Relaxed structures from a DFT study of these cases:
- an N vacancy with added 2 H near the interface of Al2O3 on GaN(0001)
- an N vacancy near the interface of Al2O3 on GaN(0001)

They can include metastable forms and reference structures, such as a clean host or a free molecule. Learned potentials proposed many of the starting structures, and made any amorphous part.

A periodic cell (Al52Ga75H6N74O79, net moment 1 μB), relaxed in r2SCAN:
286
Lattice="11.4785 0 0 -0.4415 11.47 0 -0.3313 -0.3754 23.6772" pbc="T T T"
N 7.868 5.494 0.034
N 0.799 10.082 0.033
N 8.746 2.452 0.104
N 2.533 3.999 0.068
N 10.958 4.782 0.118
N 6.971 8.551 0.148
N 6.548 0.166 0.226
N 0.337 1.679 0.173
N 4.759 6.264 0.155
N 1.691 7.059 0.245
N 3.914 9.36 0.183
N 10.051 7.829 0.29
N 9.161 10.885 0.28
Ga 5.168 1.477 0.661
Ga 2.162 2.179 0.671
Ga 7.364 3.734 0.669
Ga 4.329 4.464 0.722
Ga 2.551 10.619 0.737
Ga 8.307 0.728 0.848
Ga 10.481 3.002 0.76
Ga 1.231 5.238 0.787
Ga 9.582 6 0.8
Ga 6.564 6.747 0.768
Ga 3.491 7.568 0.807
Ga 0.348 8.352 0.83
Ga 5.677 9.823 0.824
Ga 10.971 11.33 0.794
Ga 8.691 9.08 0.886
N 2.118 2.172 2.635
N 5.195 1.434 2.651
N 10.511 2.965 2.713
N 7.412 3.724 2.667
N 4.339 4.485 2.677
N 1.242 5.251 2.734
N 6.542 6.782 2.728
N 3.447 7.554 2.745
N 2.547 10.607 2.7
N 10.96 11.365 2.736
N 8.296 0.687 2.775
N 9.621 6.009 2.752
N 0.36 8.321 2.766
N 8.732 9.084 2.809
N 5.657 9.848 2.76
Ga 3.443 0.92 3.326
Ga 0.361 1.689 3.348
Ga 5.658 3.205 3.319
Ga 2.586 3.941 3.278
Ga 4.773 6.265 3.346
Ga 6.516 0.178 3.364
Ga 8.736 2.478 3.371
Ga 10.948 4.74 3.371
Ga 7.849 5.492 3.363
Ga 1.684 7.04 3.375
Ga 10.065 7.796 3.397
Ga 6.964 8.562 3.407
Ga 3.878 9.348 3.368
Ga 0.802 10.104 3.401
Ga 9.185 10.877 3.4
N 2.611 3.911 5.207
N 6.525 0.173 5.312
N 3.438 0.909 5.286
N 0.351 1.686 5.309
N 8.752 2.465 5.327
N 5.668 3.208 5.28
N 10.966 4.741 5.345
N 7.86 5.509 5.317
N 4.763 6.281 5.302
N 1.672 7.019 5.34
N 10.068 7.796 5.348
N 6.97 8.58 5.349
N 3.87 9.342 5.319
N 0.786 10.09 5.345
N 9.187 10.873 5.347
Ga 1.305 5.185 5.81
Ga 5.193 1.437 5.941
Ga 2.118 2.172 5.939
Ga 4.342 4.482 5.894
Ga 11.392 -0.092 5.992
Ga 8.291 0.675 5.967
Ga 10.516 2.957 5.993
Ga 7.418 3.73 5.958
Ga 9.621 6.016 5.987
Ga 6.534 6.788 5.954
Ga 3.437 7.557 5.96
Ga 0.347 8.305 6.004
Ga 8.748 9.084 5.985
Ga 5.636 9.863 5.961
Ga 2.548 10.612 5.972
H 1.657 4.794 7.386
N 4.339 4.509 7.845
N -0.094 -0.078 7.946
N 8.276 0.666 7.92
N 5.167 1.451 7.89
N 2.091 2.163 7.907
N 7.406 3.74 7.911
N 9.558 6.031 7.933
N 6.512 6.823 7.897
N 3.42 7.599 7.903
N 8.752 9.093 7.934
N 5.627 9.892 7.908
N 2.523 10.625 7.922
N 10.487 2.953 7.95
N 0.323 8.35 7.952
Ga 5.639 3.224 8.511
Ga 2.632 3.908 8.484
Ga 4.739 6.313 8.492
Ga 6.963 8.623 8.524
Ga 3.865 9.377 8.548
Ga 6.499 0.206 8.566
Ga 3.423 0.914 8.578
Ga 0.325 1.686 8.627
Ga 8.715 2.441 8.557
Ga 7.801 5.539 8.571
H 0.716 5.705 8.639
Ga 10.052 7.791 8.606
Ga 0.77 10.111 8.617
Ga 9.18 10.883 8.586
Ga 10.798 4.741 8.688
Ga 1.669 7.135 8.658
N 5.59 3.268 10.441
N 2.537 4.022 10.424
N 4.744 6.348 10.414
N 6.45 0.273 10.519
N 3.369 0.949 10.532
N 8.702 2.456 10.496
N 7.77 5.549 10.535
N 6.961 8.684 10.457
N 3.835 9.4 10.488
N 9.19 10.899 10.534
N 0.305 1.651 10.62
N 10.044 7.763 10.563
N 0.773 10.046 10.581
N 10.784 4.744 10.667
N 1.68 7.092 10.656
Ga 1.158 5.26 10.99
Ga 7.36 3.732 11.059
Ga 4.334 4.588 11.054
Ga 6.474 6.89 11.081
Ga 3.47 7.622 11.124
Ga 8.747 9.122 11.105
Ga 5.608 9.944 11.079
Ga 8.247 0.675 11.193
Ga 5.101 1.542 11.192
Ga 2.077 2.239 11.157
Ga 10.432 2.922 11.189
Ga 2.511 10.629 11.207
Ga 9.481 6.04 11.322
Ga 0.304 8.275 11.296
Ga -0.538 11.286 11.306
H 8.278 0.607 12.726
O 1.116 5.032 12.834
O 6.56 7.411 12.845
O 7.295 3.371 12.883
O 4.748 4.803 12.898
O 3.879 7.537 12.916
O 9.05 8.979 12.937
O 5.31 10.024 12.894
O 4.702 1.994 12.976
O 1.835 2.466 12.994
O 10.392 2.979 13.123
O -0.269 10.709 13.1
O 2.536 10.835 13.086
O 8.988 6.15 13.169
O 0.187 7.86 13.195
Al 8.113 7.693 13.68
Al 5.595 3.346 13.754
Al 0.529 3.585 13.785
Al 5.281 8.411 13.823
Al 8.713 2.915 13.906
Al 4.022 6.084 13.925
Al 0.834 6.382 13.935
Al 4.131 10.917 13.965
Al 10.549 9.203 14.091
Al 1.12 11.13 14.303
Al 2.913 2.39 14.43
O 8.652 1.341 14.762
O -0.291 5.247 14.834
O 2.421 6.211 14.763
Al 9.331 5.756 14.934
O 6.951 8.638 14.871
O 5.546 0.489 15.005
O 4.13 3.632 14.991
O 4.238 9.441 14.992
O 5.071 6.867 15.081
O 9.629 7.647 15.122
O 3.08 0.738 15.183
O 0.433 0.783 15.178
O 6.65 2.991 15.23
O 8.961 4.039 15.193
O 0.705 9.623 15.239
O 9.437 10.265 15.232
O 1.41 3.129 15.318
Al 10.156 0.522 15.367
Al 7.027 1.186 15.597
O 7.519 5.96 15.682
Al 7.956 9.656 15.955
Al 6.489 7.334 16.142
Al 7.45 4.235 16.299
Al 4.506 0.858 16.497
Al 2.424 6.514 16.506
Al 0.659 2.003 16.614
Al -0.15 5.107 16.636
O 7.245 11.105 16.568
Al 4.33 3.978 16.722
Al 4.07 9.178 16.68
O 10.344 1.491 16.823
O 0.74 6.56 16.886
O 2.597 8.23 16.858
Al 0.967 9.079 16.891
O 9.73 5.843 16.968
Al 9.606 7.629 17.036
O 7.959 8.293 17.102
O 6.149 1.459 17.213
O 3.812 2.379 17.274
O 5.91 4.53 17.374
O 3.214 5.228 17.417
O 5.325 8.072 17.364
O 10.755 8.919 17.444
O 0.054 3.594 17.491
O 3.982 10.776 17.469
O 8.504 3.831 17.776
Al 9.546 2.462 18.022
Al 7.138 0.379 18.085
O 1.519 1.405 18.114
O 1.552 9.857 18.471
Al 9.059 5.37 18.7
O 8.496 1.19 18.755
Al 3.297 2.323 18.962
O 9.691 7.232 19.014
Al 5.071 7.685 19.075
Al 10.271 9.319 19.126
Al 1.535 -0.015 19.198
Al 5.889 4.64 19.201
O 5.908 10.804 19.26
O -0.628 11.036 19.308
Al 0.317 3.481 19.368
O 2.143 3.682 19.36
O 10.709 4.969 19.442
Al 2.924 5.33 19.373
O 4.646 6.017 19.425
O 3.747 8.823 19.428
O 8.684 10.135 19.366
Al 4.094 10.663 19.366
O 10.565 2.213 19.484
O 1.67 6.65 19.456
O 3.394 0.609 19.603
Al 1.943 8.455 19.649
Al 9.866 0.514 19.679
O 4.81 3.268 19.669
O 7.533 5.214 19.705
Al -0.198 6.675 19.819
O 6.504 8.098 19.938
Al 7.115 9.692 19.866
O 0.115 8.511 20.082
O 1.582 -0.281 21.135
O 6.739 2.082 21.329
O 0.535 3.624 21.303
O 3.042 5.145 21.301
O 3.984 10.626 21.324
O 9.332 0.636 21.412
Al 5.245 2.933 21.546
O 5.808 4.769 21.525
O 2.043 8.651 21.471
O 3.407 2.286 21.551
O 8.964 3.857 21.575
Al 7.605 5.132 21.646
O 10.787 6.319 21.558
O 7.241 9.763 21.637
Al 3.167 0.458 21.67
O 8.024 6.921 21.726
O 4.835 7.646 21.736
O 10.026 9.263 21.739
Al 0.479 9.592 21.763
Al 8.35 2.133 21.894
Al 2.236 3.644 21.852
Al 10.61 4.518 21.912
Al 6.637 8.071 21.888
Al 4.482 5.899 21.971
Al 3.669 9.006 22.006
Al 9.631 7.526 22.142
Al 8.767 10.48 22.139
H -0.029 1.277 22.83
H 6.256 -0.242 22.882
H 1.355 6.713 22.902
N 3.101 0.5 23.639
N 5.274 2.856 23.633

A periodic cell (Al52Ga75H6N74O79, charge +3), relaxed in r2SCAN:
286
Lattice="11.4785 0 0 -0.4415 11.47 0 -0.3313 -0.3754 23.6772" pbc="T T T"
N 7.855 5.496 0.035
N 0.794 10.089 0.037
N 8.736 2.457 0.105
N 2.525 4.006 0.082
N 10.951 4.787 0.135
N 6.54 0.173 0.226
N 0.335 1.686 0.182
N 4.751 6.264 0.163
N 6.962 8.555 0.15
N 3.905 9.367 0.18
N 1.681 7.06 0.261
N 10.039 7.834 0.294
N 9.154 10.892 0.286
Ga 5.16 1.482 0.652
Ga 2.158 2.187 0.672
Ga 10.471 3 0.744
Ga 7.354 3.736 0.655
Ga 4.321 4.467 0.723
Ga 2.545 10.626 0.728
Ga 8.298 0.733 0.838
Ga 1.224 5.24 0.788
Ga 9.566 6.009 0.783
Ga 6.557 6.753 0.754
Ga 3.488 7.578 0.789
Ga 0.335 8.363 0.812
Ga 5.669 9.83 0.808
Ga 10.965 11.336 0.785
Ga 8.68 9.089 0.874
N 5.187 1.439 2.658
N 2.113 2.189 2.661
N 10.503 2.959 2.712
N 7.406 3.727 2.671
N 4.326 4.49 2.702
N 9.607 6.019 2.747
N 6.538 6.789 2.724
N 3.45 7.57 2.74
N 2.542 10.62 2.706
N 10.956 11.376 2.738
N 8.29 0.691 2.776
N 1.233 5.261 2.775
N 0.349 8.339 2.76
N 8.728 9.092 2.805
N 5.653 9.857 2.755
Ga 6.511 0.185 3.347
Ga 3.44 0.929 3.321
Ga 0.356 1.691 3.338
Ga 5.656 3.205 3.305
Ga 2.583 3.947 3.283
Ga 10.91 4.735 3.317
Ga 7.836 5.496 3.339
Ga 4.774 6.279 3.321
Ga 1.687 7.083 3.319
Ga 3.878 9.366 3.347
Ga 8.726 2.478 3.353
Ga 10.056 7.806 3.366
Ga 6.961 8.572 3.381
Ga 0.798 10.12 3.385
Ga 9.182 10.884 3.38
N 6.521 0.182 5.31
N 3.425 0.934 5.303
N 0.355 1.688 5.319
N 8.754 2.465 5.329
N 5.661 3.214 5.282
N 2.576 3.961 5.304
N 10.936 4.733 5.337
N 7.859 5.508 5.309
N 4.773 6.297 5.288
N 1.679 7.06 5.321
N 10.069 7.796 5.334
N 6.976 8.588 5.335
N 3.87 9.357 5.315
N 0.787 10.099 5.346
N 9.193 10.876 5.342
Ga 1.242 5.255 5.56
Ga 8.292 0.671 5.938
Ga 5.191 1.442 5.929
Ga 7.419 3.729 5.934
Ga 4.363 4.508 5.869
Ga 9.609 6.024 5.94
Ga 6.547 6.8 5.917
Ga 3.458 7.57 5.912
Ga 5.645 9.869 5.929
Ga 11.392 -0.092 5.979
Ga 2.105 2.181 5.951
Ga 10.515 2.939 5.964
Ga 0.337 8.321 5.958
Ga 8.75 9.088 5.952
Ga 2.548 10.625 5.954
N 4.354 4.537 7.819
N 8.293 0.648 7.901
N 5.164 1.449 7.893
N 2.087 2.246 7.948
N 7.428 3.73 7.901
N 9.617 6.012 7.911
N 6.557 6.823 7.872
N 3.439 7.567 7.876
N 0.347 8.279 7.927
N 8.781 9.074 7.912
N 5.641 9.877 7.885
N 2.526 10.632 7.922
N -0.069 -0.095 7.954
N 10.535 2.927 7.955
H 1.445 5.277 8.066
Ga 2.661 3.994 8.444
Ga 6.509 0.192 8.539
Ga 8.71 2.402 8.546
Ga 5.65 3.221 8.489
Ga 4.801 6.317 8.47
Ga 6.989 8.623 8.503
Ga 3.888 9.382 8.512
Ga 3.42 0.933 8.574
Ga 7.804 5.529 8.557
Ga 1.741 7.221 8.636
Ga 10.06 7.783 8.599
Ga 0.785 10.087 8.607
Ga 9.19 10.861 8.567
Ga 0.365 1.647 8.665
Ga 10.602 4.643 8.71
N 5.63 3.242 10.417
N 2.679 4.198 10.38
N 4.821 6.344 10.388
N 6.984 8.669 10.433
N 3.872 9.334 10.447
N 6.482 0.243 10.482
N 3.401 0.875 10.543
N 8.754 2.43 10.481
N 7.816 5.522 10.519
N 1.699 7.019 10.548
N 10.065 7.725 10.544
N 9.183 10.849 10.51
H 2.594 3.213 10.6
N 10.867 4.704 10.586
N 0.791 9.98 10.572
N 0.318 1.553 10.682
Ga 1.192 5.233 11.032
Ga 7.403 3.7 11.054
Ga 4.488 4.613 11.078
Ga 6.534 6.892 11.083
Ga 3.521 7.566 11.092
Ga 8.749 9.081 11.105
Ga 5.638 9.924 11.072
Ga 8.265 0.643 11.188
Ga 5.166 1.505 11.173
Ga 10.466 2.869 11.224
Ga 2.558 10.491 11.192
Ga 9.505 6.028 11.332
Ga 0.316 8.214 11.285
Ga -0.59 11.152 11.322
Ga 2 1.599 11.55
H 8.309 0.575 12.718
O 1.104 5.022 12.838
O 6.568 7.422 12.836
O 4.81 1.876 12.938
O 7.306 3.346 12.861
O 4.78 4.766 12.918
O 3.869 7.513 12.882
O 9.07 8.948 12.921
O 5.265 10.047 12.863
O 2.493 10.912 13.033
O 1.848 2.465 13.104
O 10.387 3.005 13.114
O -0.269 10.686 13.11
O 9.015 6.129 13.152
O 0.229 7.824 13.153
Al 8.117 7.683 13.7
Al 5.598 3.269 13.761
Al 5.267 8.445 13.826
Al 8.686 2.91 13.932
Al 0.47 3.635 13.861
Al 4.054 6.079 13.919
Al 0.861 6.38 13.97
Al 4.116 11.005 13.956
Al 10.541 9.176 14.12
Al 1.106 11.096 14.358
Al 2.827 2.389 14.629
O 8.661 1.323 14.748
O 2.457 6.17 14.749
O -0.269 5.216 14.834
Al 9.339 5.753 14.949
O 6.945 8.664 14.856
O 5.56 0.5 15.037
O 4.136 3.569 14.995
O 4.205 9.485 14.957
O 5.075 6.904 15.058
O 9.638 7.641 15.097
O 3.084 0.688 15.177
O 0.43 0.767 15.216
O 6.69 2.983 15.212
O 8.977 4.04 15.196
O 0.688 9.566 15.227
O 9.429 10.256 15.227
Al 10.146 0.51 15.399
O 1.356 3.14 15.383
Al 7.049 1.182 15.624
O 7.521 5.972 15.641
Al 7.944 9.668 15.964
Al 6.493 7.347 16.139
Al 7.454 4.247 16.297
Al 4.541 0.845 16.536
Al 2.458 6.515 16.494
O 7.266 11.126 16.593
Al 0.608 2.003 16.683
Al 4.338 3.966 16.735
Al -0.134 5.128 16.663
Al 4.075 9.195 16.658
O 10.312 1.508 16.838
O 0.746 6.62 16.788
O 2.623 8.226 16.834
O 9.739 5.85 16.946
Al 0.958 9 16.891
Al 9.592 7.629 17.056
O 7.947 8.284 17.081
O 6.162 1.478 17.232
O 3.79 2.362 17.254
O 5.323 8.084 17.349
O 5.913 4.539 17.356
O 3.201 5.207 17.4
O 10.735 8.921 17.438
O 0.047 3.615 17.519
O 3.994 10.772 17.48
O 8.498 3.852 17.773
Al 7.14 0.393 18.118
O 1.519 1.405 18.128
Al 9.523 2.478 18.054
O 1.537 9.831 18.456
Al 9.048 5.379 18.713
O 8.488 1.21 18.79
Al 3.268 2.315 18.955
O 9.674 7.22 19
Al 5.064 7.692 19.064
Al 10.274 9.344 19.119
Al 1.54 -0.034 19.196
Al 5.877 4.646 19.198
O 5.907 10.807 19.274
O -0.628 11.05 19.299
Al 0.306 3.497 19.399
O 2.131 3.684 19.368
Al 2.914 5.33 19.38
O 4.631 6.021 19.406
O 1.646 6.647 19.423
O 3.739 8.822 19.441
O 8.681 10.142 19.363
Al 4.097 10.658 19.384
O 10.563 2.223 19.495
O 10.695 4.979 19.453
O 3.388 0.602 19.601
O 4.791 3.272 19.646
Al 9.869 0.523 19.694
O 7.519 5.215 19.706
Al 1.934 8.45 19.651
Al -0.216 6.683 19.834
O 6.496 8.1 19.935
Al 7.115 9.693 19.872
O 0.097 8.512 20.081
O 1.579 -0.289 21.133
O 6.725 2.086 21.333
O 0.526 3.636 21.32
O 3.028 5.156 21.303
O 3.975 10.628 21.333
O 9.331 0.641 21.423
Al 5.23 2.936 21.529
O 5.791 4.767 21.52
O 2.028 8.637 21.474
O 3.401 2.291 21.555
O 8.955 3.863 21.583
Al 7.591 5.132 21.637
O 10.777 6.326 21.571
O 7.24 9.761 21.642
Al 3.158 0.46 21.667
O 8.014 6.92 21.728
O 4.828 7.643 21.744
O 10.023 9.269 21.75
Al 0.47 9.59 21.762
Al 8.34 2.136 21.888
Al 2.23 3.65 21.853
Al 10.597 4.527 21.921
Al 6.627 8.072 21.881
Al 4.473 5.9 21.973
Al 3.658 9.002 21.995
Al 9.617 7.535 22.141
Al 8.761 10.485 22.141
H -0.022 1.284 22.837
H 6.246 -0.232 22.881
H 1.343 6.703 22.917
N 3.091 0.51 23.648
N 5.263 2.861 23.646

A periodic cell (Al52Ga75H6N74O79, charge +1), relaxed in r2SCAN:
286
Lattice="11.4785 0 0 -0.4415 11.47 0 -0.3313 -0.3754 23.6772" pbc="T T T"
N 7.87 5.495 0.032
N 0.802 10.086 0.035
N 8.751 2.453 0.103
N 2.539 3.999 0.072
N 10.961 4.784 0.122
N 4.763 6.265 0.149
N 6.973 8.553 0.149
N 6.555 0.167 0.229
N 0.341 1.68 0.171
N 1.693 7.06 0.243
N 3.917 9.362 0.182
N 10.051 7.832 0.29
N 9.164 10.887 0.287
Ga 5.174 1.476 0.657
Ga 2.166 2.175 0.665
Ga 7.372 3.734 0.664
Ga 4.339 4.465 0.715
Ga 2.556 10.618 0.737
Ga 10.486 3.002 0.755
Ga 1.235 5.24 0.783
Ga 9.583 6.003 0.796
Ga 6.568 6.749 0.761
Ga 3.495 7.57 0.797
Ga 0.349 8.356 0.823
Ga 5.679 9.825 0.824
Ga 10.975 11.334 0.794
Ga 8.312 0.732 0.852
Ga 8.692 9.083 0.884
N 2.126 2.165 2.631
N 5.204 1.432 2.651
N 10.523 2.966 2.712
N 7.429 3.724 2.666
N 4.358 4.486 2.671
N 1.253 5.251 2.735
N 9.628 6.013 2.749
N 6.55 6.785 2.723
N 3.453 7.557 2.737
N 2.554 10.606 2.705
N 10.967 11.372 2.74
N 8.304 0.694 2.782
N 0.363 8.329 2.76
N 8.736 9.091 2.808
N 5.658 9.85 2.764
Ga 2.605 3.934 3.248
Ga 3.453 0.917 3.321
Ga 0.37 1.694 3.349
Ga 5.677 3.201 3.305
Ga 4.781 6.272 3.332
Ga 6.525 0.179 3.364
Ga 8.754 2.483 3.375
Ga 10.951 4.742 3.357
Ga 7.856 5.496 3.354
Ga 1.69 7.051 3.352
Ga 10.069 7.802 3.386
Ga 6.969 8.565 3.399
Ga 3.881 9.344 3.371
Ga 0.806 10.109 3.398
Ga 9.194 10.883 3.397
N 2.643 3.9 5.18
N 6.54 0.171 5.32
N 3.451 0.904 5.291
N 0.368 1.698 5.319
N 8.789 2.477 5.341
N 5.698 3.198 5.269
N 10.98 4.753 5.34
N 7.871 5.515 5.31
N 4.77 6.291 5.29
N 1.666 7.029 5.319
N 10.068 7.808 5.336
N 6.975 8.585 5.342
N 3.868 9.326 5.332
N 0.79 10.097 5.347
N 9.201 10.885 5.348
Ga 1.327 5.189 5.709
Ga 5.208 1.435 5.934
Ga 2.138 2.171 5.925
Ga 7.444 3.735 5.949
Ga 4.382 4.484 5.85
Ga 6.543 6.794 5.94
Ga -0.076 -0.08 5.994
Ga 8.309 0.689 5.962
Ga 10.552 2.982 6.017
Ga 9.629 6.031 5.977
Ga 3.421 7.537 5.967
Ga 0.342 8.312 5.991
Ga 8.75 9.096 5.967
Ga 5.637 9.858 5.952
Ga 2.552 10.607 5.968
H 1.777 4.868 7.293
N 4.412 4.513 7.8
N 8.305 0.71 7.918
N 5.176 1.447 7.892
N 2.124 2.201 7.924
N 7.444 3.746 7.904
N 9.56 6.065 7.921
N 6.516 6.83 7.886
N 3.296 7.492 7.922
N 0.295 8.36 7.939
N 8.736 9.127 7.919
N 5.594 9.871 7.902
N 2.521 10.622 7.927
N -0.077 -0.046 7.962
N 10.602 3.076 7.993
Ga 2.688 3.973 8.347
Ga 6.516 0.197 8.539
Ga 8.794 2.5 8.55
Ga 5.681 3.219 8.489
Ga 4.745 6.317 8.467
Ga 6.957 8.628 8.505
Ga 3.816 9.307 8.52
Ga 3.432 0.913 8.569
Ga 0.364 1.717 8.64
Ga 7.822 5.545 8.56
Ga 10.02 7.826 8.587
Ga 0.769 10.101 8.61
Ga 9.185 10.904 8.57
Ga 10.988 4.971 8.678
Ga 1.447 6.961 8.662
N 2.636 4.23 10.305
N 5.619 3.253 10.423
N 4.785 6.355 10.394
N 6.968 8.682 10.439
N 6.474 0.253 10.485
N 3.398 0.888 10.55
N 8.739 2.453 10.489
H 2.493 3.24 10.477
N 7.784 5.545 10.528
N 3.857 9.349 10.461
N 9.172 10.878 10.52
N 10.04 7.761 10.552
N 0.773 10.024 10.586
N 0.307 1.601 10.676
N 10.813 4.75 10.667
N 1.674 7.077 10.655
Ga 1.149 5.276 11.015
Ga 7.393 3.725 11.054
Ga 4.443 4.615 11.052
Ga 6.502 6.9 11.07
Ga 3.474 7.579 11.095
Ga 8.736 9.104 11.1
Ga 5.619 9.933 11.058
Ga 8.256 0.675 11.178
Ga 5.16 1.518 11.17
Ga 10.45 2.937 11.197
Ga 2.541 10.509 11.196
Ga 9.488 6.039 11.319
Ga 0.296 8.25 11.296
Ga -0.597 11.199 11.315
Ga 1.994 1.655 11.515
H 8.284 0.609 12.712
O 1.151 5.005 12.849
O 6.551 7.427 12.833
O 4.817 1.881 12.946
O 7.302 3.369 12.874
O 4.742 4.763 12.909
O 3.87 7.52 12.893
O 9.049 8.974 12.931
O 5.278 10.041 12.866
O 1.843 2.447 13.116
O 10.389 2.986 13.127
O -0.278 10.703 13.114
O 2.504 10.907 13.059
O 8.984 6.152 13.163
O 0.192 7.846 13.193
Al 5.591 3.286 13.749
Al 8.101 7.696 13.679
Al 0.47 3.632 13.84
Al 5.258 8.428 13.811
Al 8.7 2.911 13.912
Al 4.028 6.08 13.916
Al 0.853 6.378 13.94
Al 4.133 10.978 13.942
Al 10.535 9.182 14.108
Al 1.103 11.122 14.34
Al 2.815 2.408 14.637
O 8.644 1.335 14.759
O -0.291 5.231 14.819
O 2.433 6.197 14.766
Al 9.319 5.761 14.933
O 6.939 8.653 14.864
O 5.54 0.488 15.041
O 4.12 3.588 15.004
O 4.204 9.469 14.96
O 5.067 6.884 15.063
O 9.634 7.646 15.116
O 3.055 0.721 15.218
O 0.412 0.789 15.196
O 6.655 2.987 15.228
O 8.967 4.038 15.193
O 0.697 9.614 15.244
O 9.426 10.254 15.235
Al 10.131 0.509 15.383
O 1.336 3.161 15.395
Al 7.027 1.186 15.619
O 7.511 5.961 15.66
Al 7.941 9.659 15.964
Al 6.484 7.337 16.134
Al 7.453 4.239 16.3
Al 4.515 0.842 16.53
Al 2.425 6.501 16.512
Al -0.165 5.079 16.64
O 7.252 11.118 16.585
Al 0.595 1.98 16.671
Al 4.348 3.971 16.739
Al 4.059 9.177 16.654
O 2.587 8.223 16.846
O 10.305 1.454 16.854
O 0.742 6.517 16.88
Al 0.968 9.085 16.903
O 9.724 5.841 16.954
Al 9.604 7.626 17.041
O 7.952 8.283 17.092
O 6.146 1.465 17.234
O 3.795 2.371 17.27
O 5.314 8.074 17.348
O 5.919 4.534 17.375
O 3.225 5.217 17.413
O 10.757 8.913 17.445
O -0.023 3.568 17.518
O 3.98 10.76 17.473
O 8.498 3.836 17.777
Al 9.546 2.474 18.048
Al 7.141 0.389 18.109
O 1.502 1.396 18.124
O 1.552 9.856 18.476
Al 9.055 5.374 18.704
O 8.488 1.208 18.786
Al 3.294 2.326 18.973
O 9.689 7.228 19.004
Al 5.069 7.688 19.065
Al 10.269 9.319 19.128
Al 1.533 -0.02 19.211
Al 5.89 4.646 19.211
O 2.13 3.683 19.347
O 5.904 10.802 19.265
O -0.63 11.031 19.315
Al 0.306 3.482 19.396
O 10.703 4.971 19.449
Al 2.923 5.327 19.376
O 4.644 6.02 19.422
O 3.743 8.817 19.433
O 8.678 10.135 19.352
Al 4.093 10.655 19.371
O 10.565 2.206 19.511
O 1.668 6.647 19.451
O 3.393 0.607 19.597
Al 9.863 0.51 19.688
O 4.803 3.273 19.659
O 7.534 5.218 19.707
Al 1.942 8.45 19.655
Al -0.199 6.675 19.821
O 6.502 8.098 19.931
Al 7.114 9.691 19.867
O 0.112 8.507 20.081
O 1.584 -0.281 21.138
O 6.739 2.083 21.325
O 0.538 3.632 21.311
O 3.043 5.141 21.297
O 3.982 10.625 21.323
O 9.33 0.63 21.419
O 3.406 2.287 21.544
Al 5.247 2.932 21.545
O 5.808 4.767 21.515
O 2.04 8.649 21.474
O 8.965 3.858 21.577
Al 7.606 5.132 21.646
O 10.786 6.322 21.561
O 7.245 9.76 21.637
Al 3.169 0.457 21.672
O 8.024 6.922 21.725
O 4.836 7.646 21.736
O 10.027 9.265 21.739
Al 0.478 9.593 21.767
Al 8.351 2.132 21.891
Al 2.238 3.645 21.859
Al 10.607 4.523 21.917
Al 6.636 8.071 21.886
Al 4.484 5.9 21.964
Al 3.67 9.005 22.004
Al 9.63 7.529 22.142
Al 8.766 10.479 22.146
H -0.028 1.276 22.827
H 6.265 -0.243 22.885
H 1.355 6.714 22.9
N 3.107 0.5 23.639
N 5.28 2.854 23.631
